DFT results

[LDA] Mg2GeSiN4 [Pc]: hole mass (harmonic mean over directions) = 1.469 m_e
[vdW-DF-C09] monoclinic ordered Zr0.25Ti0.75O2 [Cm], +3% biaxial strain in the (010) plane: hole mass (harmonic mean over directions) = 2.268 m_e
[LDA] rhombohedral Mg2TiSiO6 [R3], +0.8% biaxial strain in the (10-10) plane: hole mass (harmonic mean over directions) = 1.557 m_e
[PBE] Ga3Se2S, nanosheet (remark: doubtful): hole mass (harmonic mean over directions) = 2.569 m_e
[GFN1-xTB (tight binding)] WMoS3Se [P3m1], -2% biaxial strain in the (0001) plane: hole mass (harmonic mean over directions) = 0.854 m_e, energy relative to the unstrained cell = 9.336 meV/atom, mean in-plane stress, positive in tension = -4.393 GPa
[PBE+D3(BJ)] monoclinic ordered SnS0.5Se1.5 [C2/m], +1% biaxial strain in the (100) plane (remark: doubtful): hole mass (harmonic mean over directions) = 0.594 m_e
[WC] orthorhombic ScPb2NbO6 [Amm2], -1.5% biaxial strain in the (001) plane, other dimensions held: hole mass (harmonic mean over directions) = 0.552 m_e
[PBE] GaAlP2 [P-4m2], +1% biaxial strain in the (001) plane: hole mass (harmonic mean over directions) = 0.295 m_e, energy relative to the unstrained cell = 1.568 meV/atom, mean in-plane stress, positive in tension = 1.263 GPa
[PBEsol+D3] tetragonal KAg2PS4 [I-42m], at 4 GPa: hole mass (harmonic mean over directions) = 0.372 m_e
[optB88-vdW] cubic Rb4RuS4 [P-43m]: hole mass (harmonic mean over directions) = 2.011 m_e
[r2SCAN] tetragonal Ga4NP3 [P-4m2]: hole mass (harmonic mean over directions) = 0.231 m_e
[r2SCAN] cubic Na3CuBr4 [P-43m] (remark: doubtful): hole mass (harmonic mean over directions) = 4.802 m_e
[PBE] monoclinic ScLuTa2O8 [P2], +3% uniaxial strain along [001]: hole mass (harmonic mean over directions) = 2.598 m_e, energy relative to the unstrained cell = 6.717 meV/atom, uniaxial stress, positive in tension = 6.044 GPa
[PBE] orthorhombic scandium trifluoride [Pnma], on the lattice of YF3 (remark: doubtful): hole mass (harmonic mean over directions) = 4.127 m_e
[rVV10] tetragonal Sr2HfSnO6 [P4/mmm] (remark: doubtful): hole mass (harmonic mean over directions) = 1.394 m_e
[r2SCAN] trigonal ordered W0.25Mo0.75S0.75Se1.25 [P3m1], +4.5% shear strain between [0001] and [1-100]: hole mass (harmonic mean over directions) = 1.036 m_e